{"formula": "Pb6Ge5Sn", "sg": "P3m1", "xc": "GGA-PBEsol", "density of states within about 0.4 eV of the Fermi level [states/eV per atom]": 0.509}
{"formula": "LiScZn₂O₄", "sg": "No. 47", "case": "lattice parameters set to LiScMn₂O₄ values", "xc": "GGA-PBEsol", "density of states within about 0.4 eV of the Fermi level [states/eV per atom]": 0.062}
{"formula": "NbW3O8", "sg": "P2/m", "xc": "r²SCAN", "density of states within about 0.4 eV of the Fermi level [states/eV per atom]": 0.355}
{"formula": "Li₄Au₃Cu₃Ge₂", "sg": "No. 8", "case": "(010) in-plane biaxial strain of +2.4%", "xc": "GGA-PBE", "density of states within about 0.4 eV of the Fermi level [states/eV per atom]": 0.315, "mean in-plane stress, positive in tension [GPa]": 2.678}